With harmonic transition-state theory on optB88-vdW//rev-vdW-DF2, we obtain for Ru(acac)3* -> Ru(CH₃C(O)CHC(CH₂)O)(acac)2* + H* on Ru(101̄5), O precoverage 5.9 per nm² (1.69 nm² cell, acac: acetylacetonate) (remark: the same calculation in rev-vdW-DF2 missed its lab check on clean surfaces' barriers; the layer rearranges into a higher form than its reference, and a lower one may exist; the search may have missed a lower arrangement of the layer; may be too fast, as any rise to the separated fragments isn't counted) a log10 of the forward rate constant in s⁻¹ (200 °C) of 6.6, a log10 of the forward rate constant in s⁻¹ (300 °C) of 7.5, a log10 of the forward rate constant in s⁻¹ (400 °C) of 8.2 and a log10 of the reaction probability per collision from the gas (300 °C, if the layer doesn't block it) of 0.0.
Calculations on the reaction Rh(EtCp)(chd)* → Rh(EtCp)* + chd* on Rh(111) precovered with 5.7 NH per nm² (1.57 nm² cell, chd: 1,3-cyclohexadiene) with harmonic transition-state theory on optB88-vdW//rev-vdW-DF2 (remark: the same calculation in rev-vdW-DF2 missed its lab check on clean surfaces' barriers; the path may rise further; a lower path may have been missed; only an estimate, as no saddle converged; may be too fast, as any rise to the separated fragments isn't counted) yield a log10 of the forward rate constant in s⁻¹ (200 °C) of -3.4, a log10 of the forward rate constant in s⁻¹ (300 °C) of -0.5, a log10 of the forward rate constant in s⁻¹ (400 °C) of 1.5 and a log10 of the reaction probability per collision from the gas (300 °C, if the layer doesn't block it) of -8.2.
Calculations on CH₃CH₂I* dissociation to C₂H₅* + I* on CH₂CHCH₂/Ir(111) with 2.9 CH₂CHCH₂ species/nm² (lateral cell area: 1.03 nm²) with harmonic transition-state theory on rev-vdW-DF2 (remark: this method missed its lab check on clean surfaces' barriers; the program warned about an electronic state; the layer rearranges into a higher form than its reference, and a lower one may exist) yield a log10 of the forward rate constant in s⁻¹ (200 °C) of 7.9, a log10 of the forward rate constant in s⁻¹ (300 °C) of 8.8, a log10 of the forward rate constant in s⁻¹ (400 °C) of 9.5 and a log10 of the backward rate constant in s⁻¹ (300 °C, per site at unit coverages) of -2.1.